| crystal | symmetry | case | method | remark | result | measured |
|---|---|---|---|---|---|---|
| orthorhombic LaInO3 | Pnma | (121) surface | r²SCAN+rVV10 | - | ionization potential 6.0 eV | - |
| Ag2BeGeS4 | I-4 | - | r2SCAN | - | binding energy of a hydrogen-like donor 42.8 meV; orbital radius of a hydrogen-like donor 18.5 Å; static permittivity that screens a point charge 9.1 | - |
| Pt2Ge3 | Pnma | (410) surface, slab: large | RPBE | - | adsorption energy of O by RPBE 0.32 eV; adsorption energy of CO by RPBE -0.91 eV; adsorption energy of O less that of CO by RPBE 1.228 eV | - |
| ScAgSn | Ima2 | - | r²SCAN+rVV10 | - | density 7.17 g/cm³; energy above competing phases 6 meV/atom; cohesive energy 4.13 eV/atom; states at Fermi level 0.19 per eV per atom | - |
| α-Cr2O3 | - | - | r²SCAN+U | - | magnetic moment 0.0 μB/atom | - |
| Cu8Mg4Ge4Te15S(110) surface | Cm | - | r2SCAN | may be polar | surface energy 0.4 J/m2 | - |
| Co2PS3 | P21 | - | r2SCAN | - | volume 14 Å³/atom | - |
| Sr2Nb5O9(001) surface | P4/mmm | - | RPBE | - | adsorption energy of CO by RPBE -1.603 eV | - |
| Ag2AsSe3 | Imm2 | - | r²SCAN+rVV10 | - | magnetic moment 0.0 μB/atom | - |
| Mg15Hf48GeN16 | Fmm2 | - | r2SCAN | - | magnetic moment 0.0 μB/atom | - |
| Li2BaMnV2O8 | P-3 | neutral Vac_V | r²SCAN+U | - | change of the net moment by a vacancy 1 μB | - |
| ZnSc2S4 thiospinel | - | - | HSE06 | - | calculated least direct gap 1.57 eV | optical gap = 2.1 eV (spinel, optical absorption) |
| Ag2ZnGeTe2Se2 | C2 | - | HSE06 | - | calculated least direct gap 0.60 eV; calculated band gap with spin-orbit coupling 0.46 eV | - |
| half-Heusler MgAuSn | F-43m | - | r²SCAN+rVV10 | - | density 8.56 g/cm³; energy above competing phases -73 meV/atom; cohesive energy 3.49 eV/atom; states at Fermi level 0.33 per eV per atom | - |
| Ba2Zr3RuF20 | P1 | - | r2SCAN | - | density 4.30 g/cm³; energy above competing phases 51 meV/atom; cohesive energy 5.42 eV/atom | - |
| TmGaS3 | Ama2 | (010) surface | r²SCAN+rVV10 | 4f levels left out | ionization potential 7.1 eV | - |
| GdFeO3-type YTiO3(100) surface | - | - | r2SCAN | on (100), next to Ti and Y | energy of H2's fragments side by side in r2SCAN -1.73 eV | - |
| Al17O21N3 | P1 | - | HSE06 | - | formation energy -2.9 eV/atom | - |
| Cd3IrO6(21-31) surface | R-3 | - | r2SCAN | may be polar | surface energy 1.0 J/m2 | - |
| Rh3Sn4(101) surface | Pnma | - | r2SCAN | - | surface energy 0.9 J/m2 | - |
| Sr16Rh8Ta7SbO48 | I4/m | - | r2SCAN | - | electron mass in the lightest direction 0.61 mₑ; electron mass in the heaviest direction 0.70 mₑ; electrons' distance to the next band at their edge 0.43 eV; electrons' least distance to the next band, among the states near their edge 0.33 eV; distance from the electrons' edge to the other spin's 0.00 eV; hole mass in the lightest direction 1.64 mₑ | - |
| MnAl4 | I4/m | - | r2SCAN | - | mean energy of a set of vacancies 0.99 eV | - |
| rankinite (Ca3Si2O7) | - | P_i | the study of a defect (r²SCAN, against HSE06's band edges) | - | defect's formation energy in mid-gap, under the growth that favours it 3.29 eV; interstitial's formation energy in mid-gap, from its element 3.25 eV | - |
| CaAl5(21-30) surface | P6/mmm | - | r²SCAN+rVV10 | - | surface energy 1.1 J/m2 | - |